Computed values

elementary step CoH(PF$_3$)$_4$* + * → CoH(PF$_3$)$_3$* + PF$_3$* on Co(0001) | rev-vdW-DF2 (remark: it probably has a faster way to split; the saddle is mainly another motion than the bond's breaking) | transition-state Co–P bond length for the bond being broken: 2.08 Å | transition-state imaginary-mode wavenumber with immobile slab atoms, sign dropped: 27 cm⁻¹ | net QTAIM charge on the adsorbate in the transition state: -0.20 e | ΔZPE‡ (forward): -0.08 eV
surface CoH(PF$_3$)$_4$ splitting into CoH(PF$_3$)$_3$ and PF$_3$, all adsorbed, on Co/Si-terminated CoSi(100) precovered with 3.8 I per nm², 1.56 nm² surface supercell | rev-vdW-DF2 (remark: the search may have missed a lower arrangement of the layer) | transition-state Co–P bond length for the bond being broken: 3.10 Å | transition-state imaginary-mode wavenumber with immobile slab atoms, sign dropped: 66 cm⁻¹ | net QTAIM charge on the adsorbate in the transition state: -0.45 e | ΔZPE‡ (forward): -0.07 eV